Computed values

compound  case  theory  remark  lower limit of log10 of the uptake rate on Ru(0001) over that on SiOCH (250 °C)  lower limit of log10 of the uptake rate on Ru(0001) over that on SiOCH (350 °C)  upper limit of log10 of the uptake rate on Ru(0001) over that on SiOCH (250 °C)  upper limit of log10 of the uptake rate on Ru(0001) over that on SiOCH (350 °C)
Ru(0001) (bare) versus SiOCH, represented by methylated amorphous SiO2 with 2.8 Si–CH3 and 1.4 OH per nm²  initial uptake of tricarbonyl(2,3-dimethylbutadiene)ruthenium after the inhibitor acetic acid (100 Pa; a layer with a one-molecule gap in each cell wherever it stays, which leaves SiOCH with none), precursor at 10 Pa  transition-state theory on rev-vdW-DF2//r²SCAN+rVV10 (no better than guessing on published processes)  this method missed its lab check on sticking probabilities; first steps on ideal surfaces, not a film's selectivity; one patch of a glass that a learned potential made; the limits are for a further step that takes 1 s or no time; the slab may have a lower form; this approach missed its lab check on selectivity; uptake on Ru(0001) is rough; uptake on SiOCH may be too low  -11.9  -10.0  -9.5  -7.6